First-principles data

## first intermediate in the cleavage of the Ga–P bond of the GaP cluster model Ga(OH)$_{2}$(H$_{2}$O)-PH$_{2}$ by HF in aqueous solution, 2 further explicit waters, etchant at 1 mol/L, a path on which the metal first binds the new group; at this point: with the bond whole and a new group other than water on the metal
B3LYP-D4/C-PCM results
internuclear distance of the scissile Ga–P bond to the leaving group: 2.325 angstrom
length of the new Ga-F bond: 1.858 angstrom
entering group–reaction centre–leaving group bond angle: 114 °

## the third transition state in the aqueous cleavage of the Ga-P bond of Ga(OH)2(H2O)-PH2 (a cluster model of GaP) by HF, 6 further explicit waters, etchant at 1 mol/L, a path on which the metal first binds the new group; at this point: Ga-P breaks
B3LYP-D4/C-PCM results
internuclear distance of the scissile Ga–P bond to the leaving group: 3.003 angstrom
unsigned wavenumber of the imaginary mode: 59 cm⁻¹

## the second transition state in the aqueous cleavage of the Ga-P bond of Ga(OH)2(H2O)-PH2 (a cluster model of GaP) by acid hydrolysis with H3O⁺, 4 further explicit waters, etchant at 1 mol/L, hydrolysis; at this point: Ga-P breaks
B3LYP-D4/C-PCM results
internuclear distance of the scissile Ga–P bond to the leaving group: 3.056 angstrom
unsigned wavenumber of the imaginary mode: 52 cm⁻¹

## first activated complex formed when an aqueous OH⁻ ion breaks the gallium–phosphorus bond of the GaP model compound Ga(OH)$_{2}$(H$_{2}$O)-PH$_{2}$, 4 further explicit waters, etchant at 1 mol/L, hydrolysis; at this point: Ga-O forms and Ga-P breaks
B3LYP-D4/C-PCM results
remark: the vibrations don't confirm a saddle
internuclear distance of the scissile Ga–P bond to the leaving group: 3.701 angstrom
unsigned wavenumber of the imaginary mode: 19 cm⁻¹
internuclear distance of the nascent Ga–O bond: 1.951 angstrom
∠(incoming group···central atom–leaving group): 161 °